First-principles data

At the LC-ωPBE-D3(BJ)/SMD//B3LYP-D4 level, the aqueous cleavage of the Zr-O bond of Zr(OH)3-OSi(OH)3 (a cluster model of a silicate of Zr) by acid hydrolysis with H3O⁺ (reactants plus 3 explicit H2O, etchant conc. 1 M, hydrolysis route) (remark: this method missed its lab check; includes the metal's uptake of water; the metal may hold too few waters; forms with a further bridge, which can be much lower, were left out) shows a ΔG of the reactant complex vs. separated reactants (25 °C) of -52.2 kJ mol⁻¹, a ΔG‡ (Zr–O cleavage, 25 °C, vs. separated reactants) of 7.6 kJ mol⁻¹ and a ΔG of the product complex vs. separated reactants (25 °C) of -28.4 kJ mol⁻¹.